Computed values

HSE03 gives SnSi5C6 (P3m1) (-3.6% biaxial strain in the (10-10) plane) a calculated E$_g$ (direct) of 3.021 eV.
GW (G0W0@PBE) gives Al$_2$GaP$_3$ (P3m1) a calculated E$_g$ (direct) of 2.895 eV.
HSE06@PBE predicts that ferroelectric orthorhombic hafnium oxide has a calculated E$_g$ (direct) of 6.521 eV. In the lab, HfO2 (phase not stated) shows a smallest direct gap of 5.9 eV.
r²SCAN+SOC gives a two-dimensional crystal of MoSe$_4$W a calculated E$_g$ (direct) of 1.387 eV.